Computed values

| Crystal | Symmetry | Case | Functional | d_max from Sn to its first coordination shell [Å] | Strain perpendicular to the (001) plane [%] |
|---|---|---|---|---|---|
| orthorhombic Al2SnO5 | #63 | (001)-plane biaxial strain: +1.6% | PBEsol | 2.177 | -1.441 |
| Cu6SnMoS8 | Pm | +0.5% biaxial strain in the (001) plane | PBEsol | 2.432 | -0.573 |